First-principles data

| crystal | case | theory | remark | result |
|---|---|---|---|---|
| α-cristobalite SiO2(101) with 4.9 single silanols per nm² | reaction O-GaMe2* + H2O + H2O → O-GaMe(OH)* + CH4 + H2O (co-reactant's ligand exchange; following O-H* + GaMe3 → O-GaMe2* + CH4; the grafted Ga is bonded to one O and one OH of the surface), 1.63 nm² cell | HSE06-D3(BJ)//r2SCAN+rVV10 | r2SCAN+rVV10 missed its lab check on barriers | activation barrier relative to the adsorbed state 1.28 eV; transition-state energy relative to the separated reactants -0.28 eV; barrier for the back reaction of the adsorbed products 1.84 eV |
| H-terminated Si(100)-(2×1) with one H per dimer atom | reaction Si-H* + Si(nPr)Cl3 → Si-Si(nPr)Cl2* + HCl (ligand exchange on a hydrogen-ended surface), surface cell area 1.18 nm² | ωB97M-V//r2SCAN+rVV10 | not checked against measurements | activation barrier relative to the adsorbed state 2.00 eV; transition-state energy relative to the separated reactants 1.52 eV; barrier for the back reaction of the adsorbed products 1.32 eV; overall reaction barrier, maximum energy rise from any state to a subsequent state, including product desorption 2.00 eV |